Calculated properties

compound & space group & case & functional & remark & result \\
\hline
Ga$_2$AgAu$_4$La & R$\bar{3}$m, #166 & Pd dopant on an Ag site, 1 out of 4 & r2SCAN meta-GGA & - & D(E) averaged from about 0.4 eV below to about 0.4 eV above E$_F$ 0.353 states/eV per atom \\
NbGe$_2$ & P3$_2$12, #153 & W dopant on a Nb site, 1 out of 9 & HSE06 hybrid DFT & doubtful: it includes the strain energy of another functional's geometry & substitution energy 1.57 eV \\
RhCs$_4$O$_4$ & C2/m, #12 & - & HISS & doubtful & orientationally averaged effective hole mass (harmonic average) 2.302 m0 \\
HfTi3N & Amm2 & - & r2SCAN-L & doubtful: it includes the strain energy of another functional's geometry & E$_f$ -0.78 eV per atom \\
InAl3PAs3 & P3m1 & (11-20) surface, 8.1 Å film & r2SCAN meta-GGA & - & electron affinity 3.66 eV \\
(110)-oriented Zn$_5$NbZr$_4$ surface & P4/mmm, #123 & 7.1 Å slab & r2SCAN meta-GGA & - & vacuum work function 4.16 eV \\
Ti$_8$N$_4$O & P$\bar{4}$m2, #115 & neutral vacant Ti site (next to 3 N and 1 O), 26-atom host supercell & r2SCAN meta-GGA & doubtful: the average over energy may be far from the value at the Fermi level itself, and can even change the other way & D(E) averaged from about 0.4 eV below to about 0.4 eV above E$_F$ 0.554 states/eV per atom \\
HfTi2Si2 & P4/mbm & (100) surface, 3.4 Å film & DFT (PBEsol) & - & vacuum work function 4.08 eV \\